First-principles data

Crystal  Symmetry  System  Theory  Remark  Electron affinity χ [eV]
CsRbIn₂O₂  Cm, no. 8  (010) slab, 5.3 Å slab  DFT-r2SCAN  doubtful: the cells may differ in a second way, such as a distortion that only some of them made, so their differences needn't come from the stated change  2.08
RhAsTe  Pca21  (010) surface, 12.3 Å film  HSEsol  -  4.53